Crystal, Space group, System, expt., Theory, Remark, Surface energy [J/m²]
KBaHgSb, F4̄3m, "(110) surface plane, 5.8 Å thin film", -, DFT-r2SCAN, -, 0.34
Mg₄PdAl, I422, "(100) surface plane, 16.8 Å thin film", -, r2SCAN+rVV10, doubtful: it includes the strain energy of another functional's geometry, 1.10
KNaMoO₂F₄, P4/nmm, "(100) surface plane, 12.0 Å thin film", -, BLYP, doubtful: it includes the strain energy of another functional's geometry, 0.18
CaF2, Fm-3m, "(311) surface, 8.2 Å film", CaF2 (Fm-3m): surface energy = 0.45 J/m² (298 K), DFT-PBEsol, -, 1.03
ordered In₀.₅Ga₀.₅As₀.₇₅Sb₀.₂₅, Cm, "(010) surface plane, 10.6 Å thin film", -, DFT-PBEsol, -, 0.46
La₂BiTe, R3̄m, "(112̄0) surface plane, 4.6 Å thin film", -, DFT-PBEsol, -, 0.83
Ag₈Cu, P1̄, "(001) surface plane, 6.1 Å thin film", -, EAM (force field), -, 1.06
CuCo₂As₂O₈, P1̄, "(001) surface plane, 12.4 Å thin film", -, DFT-r2SCAN, -, 0.46
Sc₃Co₂Pd, P4/mmm, "(110) surface plane, 8.9 Å thin film", -, BEEF-vdW, doubtful: it includes the strain energy of another functional's geometry, 1.58
CaMgIn, Pnma, "(001) surface, 4.4 Å film", -, r2SCAN+SOC, doubtful: it includes the strain energy of another functional's geometry, 0.76
YNi₄Ga₂Al, R3̄m, "(112̄0) surface plane, 4.0 Å thin film", -, HISS, doubtful: it includes the strain energy of another functional's geometry, 1.71
Mo₃Al₈, C2/m, "(100) surface plane, 4.5 Å thin film", -, HSEsol, doubtful: it includes the strain energy of another functional's geometry, 2.45
TiIrGe, Pnma, "(010) surface, 3.9 Å film", -, PET-MAD-S 1.6 (machine-learned potential), -, 1.83
Ru₂Co₃Ni, P3m1, "(112̄0) surface plane, 5.2 Å thin film", -, HSEsol, doubtful: it includes the strain energy of another functional's geometry, 2.59
Ti2TaSb, P4/mmm, "(110) surface, 9.7 Å film", -, SevenNet-0 (machine-learned potential), -, 1.18
Ru2PtNiAl4, P4/mmm, "(110) surface, 6.4 Å film", -, r2SCAN+rVV10, -, 2.28
lithium monoarsenide (LiAs), P2₁/c, "(001) surface plane, 9.4 Å thin film", -, DFT (LDA), -, 0.39
Cs₂BiF₆, P3̄m1, "(101̄0) surface plane, 11.2 Å thin film", -, r2SCAN+SOC, doubtful: it includes the strain energy of another functional's geometry, 0.17
BaIrPdIn2, P4/nmm, "(100) surface, 7.0 Å film", -, PET-OMat-S (machine-learned potential), -, 0.69
WCo2Ni, I4/mmm, "(100) surface, 5.4 Å film", -, EAM (force field), -, 2.14
Na₂ThP₂, P3̄m1, "(112̄0) surface plane, 10.9 Å thin film", -, r2SCAN+D4+SOC, doubtful: it includes the strain energy of another functional's geometry, 0.98
CdZn4Te5, Cm, "(010) surface, 4.3 Å film", -, SevenNet-l3i5 (machine-learned potential), -, 0.15
MgNb₂Rh₃, P4/mmm, "(110) surface plane, 8.3 Å thin film", -, DFT-PBEsol, -, 2.22
La₄YSn₃, I4/mcm, "(101) surface plane, 8.3 Å thin film", -, MACE-MPA-0 (machine-learned potential), -, 0.76
Sc₅PtAu₄, P4/mmm, "(110) surface plane, 7.1 Å thin film", -, vdW-DF-cx, doubtful: it includes the strain energy of another functional's geometry, 1.62
CoPt₅, P6̄2m, "(101̄0) surface plane, 12.3 Å thin film", -, DFT-PBEsol, -, 2.30
ScMoO₄F, C2/m, "(110) surface plane, 10.5 Å thin film", -, DFT-PBEsol, -, 0.50
YHf₂N₃, P3̄m1, "(112̄0) surface plane, 9.7 Å thin film", -, DFT-HSE06, doubtful: it includes the strain energy of another functional's geometry, 2.66
LaHf₂Ir₂, I4/mmm, "(100) surface plane, 8.9 Å thin film", -, DFT-PBEsol, -, 1.79
TaNbGe, Pnma, "(001) surface, 16.9 Å film", -, BEEF-vdW, doubtful: it includes the strain energy of another functional's geometry, 2.26
Sc4TiIn5, P4/mmm, "(110) surface, 6.6 Å film", -, DFT-HSE06, doubtful: it includes the strain energy of another functional's geometry, 1.11
Fe₂Co₄CGe₂, I4/mmm, "(101) surface plane, 8.3 Å thin film", -, PET-OMat-S (machine-learned potential), -, 1.60